Ru(NH$_{2}$OH)$_{2}$(OH)(H$_{2}$O)$_{3}$²⁺ (aq), octahedral, doublet, ligand bound by 2 amine N, protonated at O on N ×2; ligand, in any protonation state: hydroxylamine by ωB97M-V/SMD//B3LYP-D4 with no outer waters -> Wiberg bond order from Ru to the ligand's amine N 0.47, Wiberg bond order from Ru to hydroxide 0.74, lowest Wiberg bond order from Ru to water 0.27, highest Wiberg bond order from Ru to water 0.31